Compound	Case	Method	Remark	Result
gaseous Ir(MeCp)⁺	cation of: (methylcyclopentadienyl)iridium	ωB97M-V//ωB97X-D3(BJ)	-	ground-state 2S + 1 value 2
β-Si3N4(0001) with 6.0 Si-H and 6.0 NH per nm²	recoil ejection of NH from the surface, one run with NH recoiling as a unit at an initial 11.21 eV along the outward normal, bound to the surface by 2 N–Si bonds, its N starting 1.22 Å below the uppermost atom, 1.50 nm² supercell at 0 K	r²SCAN molecular dynamics	-	net spin moment inside the atomic spheres of the NH at 80.44 fs 1.23 μ_B; net spin moment inside the atomic spheres of the NH at 106.24 fs 1.27 μ_B
single Rh adatom on a pseudomorphic Cu bilayer on Rh(111)	-	transition-state theory on RPBE	not checked against measurements; the added element's arrangement is assumed; the prefactor is assumed, and may be tenfold off; only a scale, as the barrier is under 3 kT	site-to-site jump frequency per path along the easiest direction at 25 °C 1.1e+12 s⁻¹; site-to-site jump frequency per path along the easiest direction at 100 °C 1.9e+12 s⁻¹; site-to-site jump frequency per path along the easiest direction at 250 °C 4e+12 s⁻¹; site-to-site jump frequency per path along the easiest direction at 400 °C 6.5e+12 s⁻¹
CH3CH(CH3)NCH(a) → CH3C(CH3)NCH(a) + H(a) on NiSi(111)-Ni/Si	-	rev-vdW-DF2	not checked against measurements	energy of reaction with all species adsorbed separately -0.09 eV
the gas-phase dissociative electron attachment e⁻ + TiF2(OH)2 → TiF2(OH) + OH⁻	-	PBE0-D3(BJ)//ωB97X-D3(BJ)	not checked against measurements	thermochemical threshold at 0 K 2.84 eV
amorphous Ga-Zn oxide (Ga:Zn = 1:1)	Zn atom (neighbours O at 1.87, 1.92 and 1.97 Å; nearest metal Ga at 2.90 Å; 2.08 Å from the defect) at an O vacancy (charge +1; the missing O was bonded to 1 Ga and 2 Zn; nearest metals Ga at 1.8 Å, Zn at 2.1 Å, Zn at 2.2 Å, Ga at 2.9 Å and Ga at 3.3 Å)	DFT (r2SCAN)	not checked against measurements; a learned potential made the glass; the isotropic part lacks core polarization; this form is never the stable one in HSE06	isotropic ⁶⁷Zn hyperfine coupling constant 175 MHz; principal ⁶⁷Zn hyperfine coupling constant of smallest magnitude 165 MHz; zinc-67 principal hyperfine parameter A of intermediate magnitude 168 MHz; ⁶⁷Zn hyperfine principal value (largest in magnitude) 191 MHz
wurtzite Al0.75Sc0.25N with Zn on 4.17% of the cation sites and Si on 4.17% of the cation sites	stress-free, one quasi-random Al32Sc12Si2Zn2N48 cell	r²SCAN+rVV10	-	effective coordination number of Al 4.0; d_mean(Al), bond length 1.898 Å; effective coordination number of Si 4.0; d_mean(Si), bond length 1.779 Å; effective coordination number of Sc 4.0; d_mean(Sc), bond length 2.073 Å
amorphous SiO2 with 4.1×10¹⁴ OH/cm²	reaction O-H* + O-InMe2* → (O)2InMe* + CH4 (later ligand exchange; following O-H* + InMe3 → O-InMe2* + CH4; the grafted In is bonded to one O of the surface), 1.45 nm² surface cell	RPBE//r²SCAN+rVV10	not checked against measurements; one patch of a glass that a learned potential made	reaction energy ΔEr to the isolated products -0.40 eV; reaction energy to the adsorbed products, before desorption -0.08 eV
Ga(C2H5)3···H pre-reaction complex for gas-phase abstraction leading to Ga(CH3CH)(C2H5)2 + H2	doublet state	ωB97X-D3(BJ)	-	S − ΣS(free reactants) at 298 K, 1 bar -82.0 J/(mol K); d(Ga–H) of the additional bond between the reactants 1.59 Å; Mayer bond order of the additional Ga–H bond between the two reactants 0.96; net charge of the first reactant fragment from Hirshfeld population analysis 0.15 e; summed atomic spin populations Σρ_spin of the reactant 1 fragment 0.99
F-terminated amorphous Al2O3 (7.2 F nm⁻²)	F atom (in F6Mo; bonded to Mo, and to Al of the surface; one of 4 alike) of reacted MoF6 (turned into F6MoO (with O from the slab, on Al)), 0.90 nm⁻² coverage	r²SCAN ΔSCF on r²SCAN+rVV10 geometries	not checked against measurements; one small patch, and a learned potential made the glass; the surface is metastable, as it has a lower form; other products may be lower	chemical shift ΔEb of the fluorine 1s binding energy relative to fluorine bonded to molybdenum in MoF6 vapour -0.52 eV; F 1s initial-state shift vs. Mo-bound F in MoF6(g) -0.06 eV; F 1s BE shift due to final-state effects, referenced to F bound to Mo in MoF6 vapor -0.46 eV
the gas-phase dissociative electron attachment e⁻ + Ru(OMe) → Ru + OCH3⁻	-	CCSD(T)//ωB97X-D3(BJ)	not checked against measurements; an atom's spin-orbit lowering may be too small	thermochemical threshold at 0 K 1.25 eV
adsorbed CH2CHCCH2 on Mo(110)	-	RPBE//rev-vdW-DF2	the same calculation in rev-vdW-DF2 missed its lab check	formation energy relative to CH4(g) and H2(g) 3.62 eV